Computed values

According to DD-PBE0 on HSE06 geometries, Si on Hf's site next to a vacancy of O in HfO2 (space group Pca21) (charge -1, spin 1/2, on the O site with 3 Hf at a mean 2.10 Å, about C1 symmetry) (remark: the electron may be partly the host's own) has a net spin on all the Hf atoms of 0.20 electrons, a net spin on all the O atoms of 0.31 electrons and a net spin on all the Si atoms of 0.49 electrons.